DFT results

DFT-PBE run on WRuIr₂O₈ (space group #65), +0.5% (010) biaxial strain finished: density of states within about 0.4 eV of the Fermi energy = 0.413 states/eV per atom, strain-induced change in total energy = 0.981 meV per atom, average in-plane stress (tensile positive) = 3.055 GPa
DFT-r2SCAN run on ScTaC₂ (space group #166) finished: density of states within about 0.4 eV of the Fermi energy = 0.134 states/eV per atom
r²SCAN+rVV10 run on PtZrTaNbS₈ (space group #10) finished: density of states within about 0.4 eV of the Fermi energy = 0.412 states/eV per atom
DFT (LDA) run on TaMo3S8 (space group P-6m2) finished: density of states within about 0.4 eV of the Fermi energy = 0.177 states/eV per atom
WC run on TiWCN (space group #143), at p = 5 GPa finished: density of states within about 0.4 eV of the Fermi energy = 0.349 states/eV per atom
DFT (LDA) run on SbB₅N₆ (space group #187) finished: density of states within about 0.4 eV of the Fermi energy = 0.145 states/eV per atom
WC run on violarite (FeNi₂S₄) finished: density of states within about 0.4 eV of the Fermi energy = 0.540 states/eV per atom
DFT (LDA) run on PtSSe (space group #8), chemically ordered, P3m1 (remark: doubtful) finished: density of states within about 0.4 eV of the Fermi energy = 0.206 states/eV per atom
DFT-PBE run on Ti₃V₃Al₂C₄ (space group #156), at the lattice parameters of Ti₃Ta₃Al₂C₄ finished: density of states within about 0.4 eV of the Fermi energy = 0.506 states/eV per atom
DFT-PBEsol run on Na₂Mn₃VO₈ (space group #166), at p = 4 GPa finished: density of states within about 0.4 eV of the Fermi energy = 0.503 states/eV per atom, DOS spin polarization near EF = 0.02 %, largest local spin magnetic moment μ_spin = 2.616 μB
DFT (LDA) run on Na₂V₃S₆Te (space group #189) (remark: doubtful: the average over energy may be far from the value at the Fermi level itself, and can even change the other way) finished: density of states within about 0.4 eV of the Fermi energy = 0.392 states/eV per atom
DFT-r2SCAN run on ordered Ta₀.₂₅Nb₀.₇₅Se₂ (space group #10), -0.75% [100] uniaxial strain finished: density of states within about 0.4 eV of the Fermi energy = 0.611 states/eV per atom, strain-induced change in total energy = 0.235 meV per atom, σ_uniaxial (tensile > 0) = -0.530 GPa
DFT-PBEsol run on ordered Hf₀.₅Zr₁.₅MoN₃ (space group #164), +1% biaxial (11-20) strain at constant perpendicular cell length finished: density of states within about 0.4 eV of the Fermi energy = 0.425 states/eV per atom, strain-induced change in total energy = 4.765 meV per atom, average in-plane stress (tensile positive) = 6.900 GPa
DFT-PBEsol run on Sn₂GePb₅ (space group #156), -1.5% [0001] uniaxial strain finished: density of states within about 0.4 eV of the Fermi energy = 0.299 states/eV per atom, strain-induced change in total energy = 1.026 meV per atom, σ_uniaxial (tensile > 0) = -0.741 GPa
rVV10 run on Ge₂As₂Te₅ (space group #164), P-3m1-type order, 43% pairs of dissimilar atoms finished: density of states within about 0.4 eV of the Fermi energy = 0.168 states/eV per atom, energy measured from that of the P-3m1 ordering with an unlike-pair fraction of 29% = -0.795 meV per atom
DFT-PBEsol run on FeTaO₂Se₂ (space group #10), +1.5% uniaxial deformation along [001], cell otherwise fixed finished: density of states within about 0.4 eV of the Fermi energy = 0.521 states/eV per atom, largest local spin magnetic moment μ_spin = 3.102 μB, strain-induced change in total energy = 1.633 meV per atom, σ_uniaxial (tensile > 0) = 2.358 GPa
optB88-vdW run on TiTaWN₃ (space group #6) finished: density of states within about 0.4 eV of the Fermi energy = 0.215 states/eV per atom
optB88-vdW run on NbW₃Se₈ (space group #44) (remark: doubtful) finished: density of states within about 0.4 eV of the Fermi energy = 0.265 states/eV per atom
DFT-PBE run on V₂TaMoP₄ (space group #187), -1% (0001) biaxial strain finished: density of states within about 0.4 eV of the Fermi energy = 0.402 states/eV per atom, strain-induced change in total energy = 2.551 meV per atom, average in-plane stress (tensile positive) = -2.795 GPa
PW91 run on Li₉Sn₄ (space group #194), +1.6% (0001) biaxial strain finished: density of states within about 0.4 eV of the Fermi energy = 0.234 states/eV per atom
DFT-PBE run on MgCo₆Ga₆ (space group #191) finished: density of states within about 0.4 eV of the Fermi energy = 0.941 states/eV per atom, DOS spin polarization near EF = -53.04 %, largest local spin magnetic moment μ_spin = 0.615 μB
DFT-PBEsol run on FeCoB (space group Cm), +1.6% uniaxial strain along [010] finished: density of states within about 0.4 eV of the Fermi energy = 0.880 states/eV per atom, DOS spin polarization near EF = -32.36 %, largest local spin magnetic moment μ_spin = 1.971 μB, strain-induced change in total energy = 1.962 meV per atom, σ_uniaxial (tensile > 0) = 4.430 GPa
DFT-PBE run on MoReS₃Se (space group #187), +1% (0001) biaxial strain finished: density of states within about 0.4 eV of the Fermi energy = 0.428 states/eV per atom
DFT-PBE run on PdAuCu₂Sn₂ (space group #65) (remark: doubtful) finished: density of states within about 0.4 eV of the Fermi energy = 0.335 states/eV per atom
PBE+D3(BJ) run on Nb2WMoS8 (space group Cm), -3% uniaxial strain along [001] (remark: doubtful) finished: density of states within about 0.4 eV of the Fermi energy = 0.445 states/eV per atom
DFT (LDA) run on westerveldite (FeAs) (remark: doubtful: the average over energy may be far from the value at the Fermi level itself, and can even change the other way) finished: density of states within about 0.4 eV of the Fermi energy = 0.783 states/eV per atom
DFT-PBE run on TiHf₂NbO₈ (space group #3) (remark: doubtful: the average over energy may be far from the value at the Fermi level itself, and can even change the other way) finished: density of states within about 0.4 eV of the Fermi energy = 0.321 states/eV per atom, DOS spin polarization near EF = 59.04 %
DFT (LDA) run on Fe (space group I4/mmm), +0.8% uniaxial strain along [100] finished: density of states within about 0.4 eV of the Fermi energy = 1.325 states/eV per atom, largest local spin magnetic moment μ_spin = 1.399 μB, strain-induced change in total energy = 1.505 meV per atom, σ_uniaxial (tensile > 0) = 4.352 GPa; vs lab value: unstrained Fe (γ, Fm-3m): ordered moment = 0.7 μB (for Fe, neutron diffraction)
DFT-PBE run on ordered Sn₀.₃₇₅Si₀.₆₂₅ (space group #8), -1.2% [100] uniaxial strain (remark: doubtful) finished: density of states within about 0.4 eV of the Fermi energy = 0.101 states/eV per atom
PBE+D3(BJ) run on Zr2TiMoSe8 (space group P2/m), -3% uniaxial strain along [010] (remark: doubtful: the average over energy may be far from the value at the Fermi level itself, and can even change the other way) finished: density of states within about 0.4 eV of the Fermi energy = 0.462 states/eV per atom
DFT-PBE run on Cr5B3 (space group I4/mcm), -1.2% uniaxial strain along [001] finished: density of states within about 0.4 eV of the Fermi energy = 0.780 states/eV per atom, strain-induced change in total energy = 1.773 meV per atom, σ_uniaxial (tensile > 0) = -5.313 GPa
PBE+D3(BJ) run on Hf₂Ta₂TiSe₁₀ (space group #156), +1.5% biaxial (0001) strain at constant perpendicular cell length finished: density of states within about 0.4 eV of the Fermi energy = 0.360 states/eV per atom, strain-induced change in total energy = 4.217 meV per atom, average in-plane stress (tensile positive) = 2.062 GPa